Simulation summary

## ZnBaGe (P6$_3$/mmc, hexagonal), (11$\bar{2}$0)-oriented surface, 8.8 Å thick film
PBEsol+D3(BJ) results
electron affinity: 2.92 eV

## CrRh2Pt (P4/mmm), Pd substituting for Rh, 1 in 16
OFR2 results
density of states within about 0.4 eV of the Fermi level: 1.100 states/eV per atom
spin polarisation near the Fermi level: 36.63 %
net spin moment of the cell: 15.66 μB
largest spin moment on one atom: 2.580 μB

## Zr$_2$Hf$_2$S$_3$Se$_5$ (P1, triclinic), substitutional Br on the Se site (site 4 of 5), 1 of 10 replaced
rVV10 results
substitution energy: -0.45 eV

## Fe$_3$Sc (R$\bar{3}$m, rhombohedral), neutral vacant Sc site (16-fold site), simulation box of 36 atoms
DFT (PBEsol) results
density of states within about 0.4 eV of the Fermi level: 1.030 states/eV per atom
spin polarisation near the Fermi level: -5.91 %
net spin moment of the cell: 40.23 μB
largest spin moment on one atom: 1.865 μB

## AgAu$_5$Pd$_2$ (Pbam, orthorhombic), substitutional Cd on the Au site (site 1 of 3), 1 of 20 replaced
r2SCAN meta-GGA results
density of states within about 0.4 eV of the Fermi level: 0.294 states/eV per atom

## PbGeTeO6 (P312), V substituting for Te, 1 in 6
HSE06 hybrid DFT results
remark: doubtful: it includes the strain energy of another functional's geometry
substitution energy: -2.15 eV

## AlMnSi (P4/nmm, tetragonal), (001)-oriented surface, 22.8 Å thick film
v2-sregTM results
density of states within about 0.2 eV of the Fermi level: 0.373 states/eV per atom
spin polarisation near the Fermi level: -26.77 %
largest spin moment on one atom: 1.823 μB

## Cd$_4$MgSeTe$_4$ (Cm, monoclinic), neutral Mg self-interstitial, simulation box of 30 atoms
r2SCAN meta-GGA results
computed widest gap near the Fermi level: 0.870 eV
computed gap between filled and empty levels: 0.507 eV

## Mn2Co2Ni2Au2N (Fmmm)
r2SCAN meta-GGA results
remark: doubtful: it includes the strain energy of another functional's geometry
energy of mixing from Mn2Ni4Au2N and Mn2Co4Au2N in the I4/mmm structure: 4.287 meV/atom

## SnTeS$_4$ (P2/m, monoclinic), nanosheet, 4-layer-thick film
HSE12s results
computed band gap: 1.28 eV

## VMo$_2$S$_3$Se$_3$ (Cm, monoclinic), nanosheet, 2-layer-thick film
rev-vdW-DF2 results
remark: doubtful
work function: 5.68 eV

## NiPt$_2$Ir$_2$ (C2/m, monoclinic)
SOGGA results
net magnetic moment: 0.06 μB per atom

## AlFeRuTa (F$\bar{4}$3m, cubic), neutral Al antisite on the Fe site, simulation box of 32 atoms
PBEsol+DMFT results
largest lasting moment of a d shell in the paramagnet: 0.265 μB
largest instantaneous moment of a d shell: 1.667 μB

## Mo$_3$Hf (Immm, orthorhombic)
r2SCAN+SOC results
volume: 16.7 Å³ per atom

## PbGe$_3$O$_8$ (P2, monoclinic)
MACE-MPA-0 (machine-learned potential) results
bulk modulus: 183 GPa

## Y$_2$MgTe$_4$ (C2/m, monoclinic)
DFT (PBEsol) results
mean electron effective mass: 0.44 electron masses